r²SCAN+rVV10 gives the reaction H* + H* → H2(g) (recombinative desorption) at the two atoms of the upper terrace's last dimer (Si-H and Si-H) on rebonded SB step model of otherwise clean Si(001)-(2 × 1) (4.73 nm² cell) (remark: other bonds change too; the steps were kept buckled, though a level form with spins is lower in some methods) a zero-point correction to the reaction energy (to the separated products) of -0.16 eV.